Calculated properties

Crystal  System  Theory  Remark  Result
bare (110)-oriented tungsten surface  surface W atom (bonded to 10 W, and to 2 C of the adsorbate; 0.1 Å above the adsorbate-free surface's top heavy atom) beside intact adsorbed Ru(EtCp)2, surface coverage 0.88 nm⁻²  r2SCAN ΔSCF on r2SCAN+rVV10 geometries  its lab check passed, but had no case like this; partly dissociated, with a bond stretched by over 18%  W 4f7/2 binding energy shift relative to the substrate peak -0.20 eV; initial-state W 4f7/2 chemical shift referenced to the substrate signal -0.07 eV
AlN(0001) surface with three F atoms per four surface Al atoms  W atom (bonded to 6 F, and to F of the surface) of intact adsorbed WF6, surface coverage 1.00 nm⁻²  HSE06 ΔSCF on r2SCAN+rVV10 geometries  not checked against measurements; the slab has an unscreened polarization field; a bond of the surface opens; less sure, as electrons probably drifted into a level that the hole pulls down; less sure for a transition metal in a compound  ΔEB(W 4f7/2) relative to W bound to 6 F in WF6(g) -0.84 eV
amorphous InGaZnO4 with 6.9 OH per nm²  W atom (in C8H18N2W; bonded to 2 N, and to 2 O of the surface) of the adsorbed product of the step O-H* + O-W(NtBu)2(NMe2)* → (O)2W(NtBu)2* + HNMe2 (earlier: W(NtBu)2(NMe2)2 binds at O-H and loses NMe2 as HNMe2), coverage 0.86 per nm²  PBEsol ΔSCF on r2SCAN+rVV10 geometries  not checked against measurements; one small patch, and a learned potential made the glass; the surface is metastable, as it has a lower form; the product may have lower forms; less sure for a transition metal in a compound  core-level W 4f7/2 binding-energy shift (relative to W bonded to 4 N in gaseous W(NtBu)2(NMe2)2) 0.35 eV
bare (111)-oriented rhodium surface  W atom (in Cl2OW; bonded to O and 2 Cl, and to 2 Rh of the surface) of reacted WOCl4 (split into Cl2OW (on Rh) and 2 × Cl (on Rh)), surface coverage 1.01 nm⁻²  RPBE ΔSCF on r2SCAN+rVV10 geometries  not checked against measurements; other products may be lower; less sure for a transition metal in a compound  vacuum-referenced W 4f7/2 BE shift (WF of the adsorbate-free surface added) from W coordinated to O and 4 Cl in WOCl4 vapor -4.71 eV